First-principles data

Crystal	Symmetry	Case	Method	Result
Mo2SeTe3	Pmn21	sheet, 2 layers	HSE06 hybrid DFT	calculated direct gap Eg,dir 1.347 eV
Nb2MoSi6(001) surface	C222, No. 21	slab thickness = 6.5 Å	r2SCAN meta-GGA	N(E) within ~0.2 eV of EF 0.881 states/eV per atom
YSc2AlN4	Pmm2, No. 25	-	GGA-PBEsol	calculated energy gap 0.2 eV
ordered MoSe1.25S0.75	P1, No. 1	neutral selenium-on-molybdenum antisite (site 4 of 4), 24-atom simulation cell	r2SCAN+D3(BJ)	mean outward displacement of first-shell atoms from the defect site 0.100 Å; max. displacement of host atoms 0.242 Å
Sr4Zr3SnO12	P4/m, No. 83	-	PBE0@PBE	calculated energy gap 6.4 eV
1T-SnSe2	P-3m1	sheet, 4 layers	vdW-DF-cx	cleavage energy Ecl 0.3 J m⁻²
NbW2(10-10) surface	P-3m1, No. 164	slab thickness = 11.7 Å	GGA-PBEsol	⟨dNN⟩ 2.640 Å; vertical distance between the film's topmost and bottommost nuclei 10.01 Å; shortest interatomic contact 2.540 Å
ordered Mg0.5Zn0.5O(010) surface	Pmc2_1, No. 26	slab thickness = 16.8 Å	GGA-PBEsol	valence band maximum below the vacuum level 5.2 eV